DFT results

We ran DFT-LDA on tetragonal TiWCo6 (P4/mmm) (+1.5% biaxial strain in the (001) plane) and found that its D(E) averaged from about 0.2 eV below to about 0.2 eV above E_F is 1.059 states/eV per atom.
We ran GGA-PBE on orthorhombic Mn2HgGe (Pmmm) and found that its D(E) averaged from about 0.2 eV below to about 0.2 eV above E_F is 0.723 states/eV per atom, its average band velocity magnitude at E_F is 2.911 10⁵ m/s, its spin polarisation in the vicinity of the Fermi level is -27.42 % and its largest on-site spin moment is 2.971 μB.
We ran GGA-PBE on B2 LaMg (Pm-3m) (+0.5% biaxial strain in the (110) plane) and found that its D(E) averaged from about 0.2 eV below to about 0.2 eV above E_F is 1.062 states/eV per atom, its average band velocity magnitude at E_F is 3.381 10⁵ m/s, its energy difference ΔE with respect to the unstrained lattice is 0.366 meV per atom and its avg. in-plane stress (+ = tension) is 0.389 GPa.
We ran GGA-PBEsol on trigonal CTa2 (P-3m1) (on the lattice of CV2) and found that its D(E) averaged from about 0.2 eV below to about 0.2 eV above E_F is 0.374 states/eV per atom, its average band velocity magnitude at E_F is 5.151 10⁵ m/s, its free-carrier plasma energy averaged over all directions is 5.585 eV, its in-plane Drude plasma frequency is 5.670 eV, its ħω_p,c is 5.411 eV and its ρ_0λ averaged over transport directions is 10.00 10⁻¹⁶ Ω m².
When trigonal NiCo2Si6 (P-3m1) is calculated with r²SCAN, the D(E) averaged from about 0.2 eV below to about 0.2 eV above E_F is 0.215 states/eV per atom.
When trigonal CrTiNbN3 (P3m1) is calculated with GGA-PBEsol, the D(E) averaged from about 0.2 eV below to about 0.2 eV above E_F is 0.403 states/eV per atom, the spin polarisation in the vicinity of the Fermi level is -8.23 % and the largest on-site spin moment is 2.220 μB.
We ran r2SCAN+rVV10 on a two-dimensional crystal of Hf2TaSe6 and found that its D(E) averaged from about 0.2 eV below to about 0.2 eV above E_F is 0.313 states/eV per atom.
When orthorhombic CoPt2NiAl4 (Amm2) (+1.5% biaxial strain in the (001) plane) is calculated with r²SCAN, the D(E) averaged from about 0.2 eV below to about 0.2 eV above E_F is 0.465 states/eV per atom, the energy difference ΔE with respect to the unstrained lattice is 5.526 meV per atom and the avg. in-plane stress (+ = tension) is 4.211 GPa.
When TiTaNb2N4 (P4/mmm) (at 6 GPa) is calculated with GGA-PBEsol, the D(E) averaged from about 0.2 eV below to about 0.2 eV above E_F is 0.435 states/eV per atom.
We ran GGA-PBE on fluorite-type NbH2 and found that its D(E) averaged from about 0.2 eV below to about 0.2 eV above E_F is 0.336 states/eV per atom, its average band velocity magnitude at E_F is 5.378 10⁵ m/s, its Hill-averaged shear modulus G_H is 81.50 GPa, its Young's modulus (Voigt–Reuss–Hill average) is 212.4 GPa, its C11 is 274.4 GPa and its C12 is 132.2 GPa.
When orthorhombic NbVP2 (Imm2) (-4.5% biaxial strain in the (001) plane, other dimensions held) is calculated with GGA-PBE, the D(E) averaged from about 0.2 eV below to about 0.2 eV above E_F is 0.262 states/eV per atom, the average band velocity magnitude at E_F is 2.809 10⁵ m/s, the energy difference ΔE with respect to the unstrained lattice is 95.55 meV per atom and the avg. in-plane stress (+ = tension) is -25.44 GPa.
When monoclinic ordered Sn0.25Ge0.375Si0.375 (Pm) is calculated with r²SCAN (remark: doubtful), the D(E) averaged from about 0.2 eV below to about 0.2 eV above E_F is 0.034 states/eV per atom.